Calculated properties

bare copper(111), reaction [C5HF6O2]* + HfCp(NMe2)3 → NMe2* + [C5HF6O2]Hf(C5H5)(NMe2)2* (HfCp(NMe2)3 = (cyclopentadienyl)tris(dimethylamido)hafnium) at a full inhibitor layer of hexafluoroacetylacetone (enol) (bound by Hhfac → C5HO2F6* + ½ H2; 2.7 per nm²), 1.48 nm² surface unit cell, gas-phase pressure of 10 Pa by transition-state theory on r2SCAN+rVV10 (remark: not checked against measurements; from a constrained structure, not a true saddle; the final products' energy is unknown; with estimated vibrations) => log10 of the net rate per site in s⁻¹ at 150 °C, for this reaction in the absence of competing ones -21.5, log10 of the net rate per site in s⁻¹ at 250 °C, for this reaction in the absence of competing ones -17.9, log10 of the net rate per site in s⁻¹ at 350 °C, for this reaction in the absence of competing ones -15.4
O in place of N at the 180° domain wall on (10-10) in wurtzite AlN, the zigzag inversion boundary IDB*, at -2% biaxial strain across the polar axis, charge +1, one defect per 92 Å² of wall, wall moving held flat by r2SCAN+rVV10 (remark: not checked against measurements) => pristine-wall migration barrier for the same area of wall 3.814 eV
zinc-blende GaSb (F-43m), Mo on Ga's site, in the growth that favours it most, with chemical potentials relative to the elements of -0.13 eV for Mo and -0.42 eV for Ga by r2SCAN+rVV10 with HSE06 band edges (remark: an unsure finite-size correction; the defect may not keep this charge in a larger cell; not checked against measurements) => energy of formation for net charge -2 with the electron chemical potential at the VBM 4.64 eV, energy of formation for net charge -3 with the electron chemical potential at the VBM 6.08 eV
clean (110) surface of tungsten, surface W atom (bonded to 10 W, and to N of the adsorbate; 0.1 Å above the adsorbate-free surface's top heavy atom; one of 2 alike) beside intact adsorbed N2, at a coverage of 0.88/nm² by PBEsol ΔSCF on r2SCAN+rVV10 geometries (remark: its lab check passed, but had no case like this) => E$_B$(W 4f7/2) (E$_F$ = 0, calibrated to one experimental line) 31.47 eV, XPS chemical shift of W 4f7/2 from the substrate component 0.07 eV
amorphous Si3N4 with 4.3 NH2 and 4.3 NH per nm², reaction N-H* + Si2H6 → N-SiH2(SiH3)* + H2, 1.16 nm² cell, gas at 10 Pa by transition-state theory on r2SCAN+rVV10 (remark: this method missed its lab check on sticking probabilities; a lower path may exist; its edge-sharing tetrahedra may be unusually reactive; one patch of a glass that a learned potential made; the slab has a lower form) => Arrhenius parameter E$_a$ for the rate constant from the adsorbed state at 250 °C 1.22 eV, log10 A (s⁻¹), reaction from the adsorbed state, 250 °C 11.5, log10 of the first-order rate constant for reaction of the adsorbed species, in s⁻¹, at 250 °C -0.3, common logarithm of the rate coefficient for the reverse process (per second) at 250 °C -5.2, base-10 logarithm of the reactive sticking coefficient, 250 °C -12.5
lithium- and aluminum-codoped wurtzite ZnO, with 16.7% and 16.7% of cation sites occupied, respectively, σ = 0, monodomain, single SQS configuration, Zn$_{32}$Li$_8$Al$_8$O$_{48}$ by PBEsol (remark: not checked against measurements) => stiffness coefficient C11 174 GPa, stiffness coefficient C12 93 GPa, stiffness coefficient C13 82 GPa, stiffness coefficient C33 173 GPa, stiffness coefficient C44 39 GPa
the Cu adatom on Al/Cu-terminated D513 Cu2Al3(11-20), ideal cut by r2SCAN + transition-state theory with r2SCAN vibrations (remark: this method missed its lab check on pure metals' adatoms; this ideal face wouldn't be stable in equilibrium; the path runs obliquely to this direction) => log10 of the in-plane defect diffusivity perpendicular to [001] in cm²/s at 300 °C -16.4
CH$_2$C(C)CH$_2$(a) → CH$_2$C(C)CH(a) + H(a) on the Ru(10$\bar{1}$5) facet by harmonic transition-state theory on optB88-vdW//rev-vdW-DF2 (remark: the same calculation in rev-vdW-DF2 missed its lab check on barriers) => log10 k$_{fwd}$ (s⁻¹) at 200 °C 1.0, log10 k$_{fwd}$ (s⁻¹) at 300 °C 3.2, log10 k$_{fwd}$ (s⁻¹) at 400 °C 4.7, log10 of the reverse reaction rate per site in s⁻¹ at unit coverages and 300 °C 7.3